DFT results

## VSc2AsO8 [Amm2, no. 38], (001) biaxial strain, ε∥ = +2.25%, ε⊥ = 0
GW (G0W0 from PBEsol) results
computed Eg: 5.62 eV

## Sn2CuPd9 [P4/mmm, no. 123]
SevenNet-0 (machine-learned potential) results
heat of formation: -0.34 eV/atom